First-principles data

With r2SCAN, we obtain for neutral antisite germanium on the silicon sublattice (Ge_Si) (next to 3 Ge and 1 Sn) in Si2GeSn (P1, triclinic) (relative to the pure elements, supercell of 32 atoms) a formation energy of -0.11 eV.

With PBEsol, we obtain for a neutral Y-on-Pt antisite (next to 8 Pt and 4 Y) in YCrPt6 (P4/mmm) (32-atom cell, from the pure elements) a formation energy of 0.78 eV.

Calculations on neutral antisite phosphorus on the ruthenium sublattice (P_Ru) in TaRuP (Pnma, orthorhombic) (relative to the pure elements, supercell of 24 atoms) with PBEsol yield a formation energy of 2.95 eV.

With OFR2, we obtain for neutral antisite indium on the scandium sublattice (In_Sc) in Sc3Pd2In3 (P-62m, hexagonal) (relative to the pure elements, supercell of 24 atoms) (remark: doubtful: it includes the strain energy of another functional's geometry) a formation energy of 1.37 eV.

Calculations on neutral antisite nickel on the copper sublattice (Ni_Cu) in ZrNiCu4 (F-43m, cubic) (relative to the pure elements, supercell of 24 atoms) with HSE06 (remark: doubtful: it includes the strain energy of another functional's geometry) yield a formation energy of -0.11 eV.

With PBEsol, we obtain for a neutral Ga-on-Al antisite in GaAlS2Se (Cm) (30-atom cell, from the pure elements) a formation energy of 0.83 eV.

Calculations on neutral antisite aluminum on the gallium sublattice (Al_Ga) (site 3 of 4) in Ga2AlN2As (Pm, monoclinic) (relative to the pure elements, supercell of 24 atoms) with SevenNet-0 (machine-learned potential) yield a formation energy of -1.18 eV.

With HSE06, we obtain for a neutral O vacancy in LaYCu2O2Te2 (P4mm) (32-atom cell, from the pure elements) (remark: doubtful: it includes the strain energy of another functional's geometry) a formation energy of 6.44 eV.